PBEsol+DMFT gives the calcium chromium niobium oxide Ca₂CrNbO₆ (P2₁/c, #14) (remark: not the ground state) a max. long-lived d moment (PM state) of 2.897 Bohr magnetons and a largest unscreened (instantaneous) d-shell local moment of 3.047 Bohr magnetons. DFT-PBEsol predicts that the cesium rubidium technetium oxide Cs₂RbTcO₄ (I-42m, #121) (remark: doubtful) has an orientationally averaged effective hole mass (harmonic average) of 4.856 m₀. DFT-r2SCAN predicts that Pd-site Be in PdSe₂ (palladium diselenide) (Pbca, #61) (1 out of 8) (remark: doubtful: it includes the strain energy of another functional's geometry) has a substitutional energy of 0.32 eV. DFT-r2SCAN gives a (100) film of palladium nickel phosphide PdNiP (thickness: approx. 14 Å, indexing: ordered cell, substitution: Pt for outermost Ni) a DOS within ~0.2 eV of E_F of 0.394 states/eV per atom. HSE03 predicts that a neutral vacancy on the Sb sublattice (site 5 of 6) in indium aluminum antimonide InAl₅Sb₆ (Pm, #6) (24 atoms per supercell) has a calculated ε(lowest unoccupied) − ε(highest occupied) of 0.000 eV. DFT-PBEsol predicts that Ru substituting for V in B-V2O5 (C2/c) (1 in 8) (remark: doubtful) has a calculated maximum bandgap in the neighbourhood of the Fermi energy of 0.249 eV. Experimentally, undoped V2O5 (Pmmn) has a band gap of 2.23 eV. DFT-PBEsol predicts that TaTe₄ (tantalum tetratelluride) (C2/c, #15) has a cell length a of 9.206 angstrom, a b-axis length of 9.223 angstrom and a c-axis lattice parameter of 6.772 angstrom. DFT-r2SCAN gives a neutral Ti-on-Hf antisite (site 3 of 3) in Hf3Ti2W3C4 (P3m1) (48-atom cell) (remark: doubtful: the cells may differ in a second way, such as a distortion that only some of them made, so their differences needn't come from the stated change) a largest displacement of a host atom of 0.139 angstrom. HSEsol gives S substituting for Te in VPt2Se4Te2 (C2/m) (1 in 6) a total spin magnetic moment of the cell of 3.557 Bohr magnetons and a maximum local spin moment of 1.871 Bohr magnetons. DFT-PBEsol gives intermetallic ZrPdIn₂(001) surface (Cmcm, #63) (film 10.4 angstroms in thickness) a surface energy γ of 1.56 J/m^2. DFT-PBEsol gives AlIn₃SbAs₃ (Amm2, #38) a maximum phonon frequency at Γ (simulation cell) of 332.4 cm^-1 and an energy of mixing ΔE_mix (reference states: In₃AlSb₄ and In₃AlAs₄, both in space group Amm2) of 8.493 meV/atom. HISS predicts that the (100) face of calcium yttrium silver sulfide CaYAgS₃ (P2₁/m, #11) (film 14.6 angstroms in thickness) has a calculated E_g^dir of 2.208 eV. DFT-PBEsol gives Sn₂Cd₂AsP₃ (Fmm2, #42) an E_form of -0.07 eV per atom. DFT-PBEsol gives Mo substituting for Bi in La2BiO2 (I4/mmm) (1 in 5) a substitutional energy of 5.41 eV. HSEsol predicts that the (110) surface of Rh4NiIn5 (P4/mmm) (6.6 Å film) has a calculated electronic band gap of 0.00 eV. optPBE-vdW gives Pt-site Ga in intermetallic PtPdCuSn (I-4m2, #119) (1 out of 8) (remark: doubtful: it includes the strain energy of another functional's geometry) a substitutional energy of 1.20 eV. DFT-HSE06 predicts that Ag₃CuGe₄P₄S₄ (R3m, #160) (remark: doubtful: it includes the strain energy of another functional's geometry) has an energy of mixing ΔE_mix (reference states: CuGePS and AgGePS, both in space group R3m) of 14.89 meV/atom. vdW-DF3-opt1 predicts that a neutral Pd vacancy (next to 8 Pd and 4 Sc) in MgScPd6 (P4/mmm) (32-atom cell) has a DOS within ~0.4 eV of E_F of 0.785 states/eV per atom. DFT-r2SCAN predicts that the (100) face of lanthanum gallium silicide La₃GaSi (P2₁/m, #11) (film 13.7 angstroms in thickness) has a workfunction of 4.03 eV. DFT-r2SCAN gives the (11-20) face of vanadium tin oxide VSnO₂ (R-3m, #166) (film 9.1 angstroms in thickness) a surface energy γ of 0.83 J/m^2. HSE12s gives intermetallic NiCu₅Al₆ (Cmmm, #65) a calculated electronic band gap of 0.00 eV. DFT-PBEsol predicts that Ru3NiAl4 (Pmmm) has a DOS within ~0.4 eV of E_F of 0.558 states/eV per atom. r2SCAN+rVV10 predicts that a neutral Ni antisite on the Mo site in double perovskite NiMoBa₂O₆ (Fm-3m, #225) (40 atoms per supercell) (remark: not the ground state) has a maximum local spin moment of 1.746 Bohr magnetons. HSE06+D3(BJ) predicts that Pt₄SeS₅Te₂ (P1, #1) (remark: doubtful: it includes the strain energy of another functional's geometry) has an E_form of -0.46 eV per atom.